DFT results

When P on Si's site next to a vacancy of C in 4H-SiC [P63mc] (on the quasi-cubic site of C and the quasi-cubic site of Si, net spin 1 μB at charge +2 and 0 μB at charge +1, in a metastable form at charge +1) is calculated with HISS + one-dimensional multiphonon theory with HSE06 coupling (remark: other routes probably dominate; such values missed their lab check badly, and real capture can be far faster), the direct multiphonon capture cross-section at 300 K (hole capture at charge +1) is 5.4e-24 cm². We ran r2SCAN + one-dimensional multiphonon theory with HSE06 coupling on the vacancy-beryllium pair (V_N–Be_Ga) in wurtzite gallium(III) nitride [No. 186] (spin state with total moment 1 μB for defect charge +1 and 0 μB for defect charge 0) (remark: one charge is never the lowest (negative U); other routes probably dominate; such values missed their lab check badly, and real capture can be far faster) and found that its direct multiphonon capture cross-section at 300 K (electron capture at charge +1) is 1.2e-16 cm² and its direct multiphonon capture cross-section at 300 K (hole capture at charge 0) is 7e-18 cm². When oxygen replacing arsenic in ZB gallium(III) arsenide (spin state with total moment 0 μB for defect charge +1 and 1 μB for defect charge 0) is calculated with HSE06 + one-dimensional multiphonon theory (remark: one charge is never the lowest (negative U); such values missed their lab check badly, and real capture can be far faster), the direct multiphonon capture cross-section at 300 K (hole capture at charge 0) is 7.8e-19 cm², the direct multiphonon capture cross-section at 150 K (hole capture at charge 0) is 3.1e-21 cm², the direct multiphonon capture cross-section at 450 K (hole capture at charge 0) is 1.2e-17 cm², the direct multiphonon capture coefficient at 300 K (hole capture at charge 0) is 1.2e-11 cm³/s and the activation energy of the capture cross-section near 300 K (hole capture at charge 0) is 0.19 eV. When boron replacing magnesium in periclase (magnesia) (spin state with total moment 0 μB for defect charge +1 and 1 μB for defect charge 0) is calculated with HSE06 + one-dimensional multiphonon theory (remark: from an extrapolated curve; near or past the s-wave limit, so it only shows fast capture; such values missed their lab check badly, and real capture can be far faster), the direct multiphonon capture cross-section at 300 K (electron capture at charge +1) is 4.1e-14 cm², the direct multiphonon capture cross-section at 150 K (electron capture at charge +1) is 5.6e-14 cm², the direct multiphonon capture cross-section at 450 K (electron capture at charge +1) is 4.8e-14 cm², the direct multiphonon capture coefficient at 300 K (electron capture at charge +1) is 8.1e-07 cm³/s and the activation energy of the capture cross-section near 300 K (electron capture at charge +1) is 0.00 eV.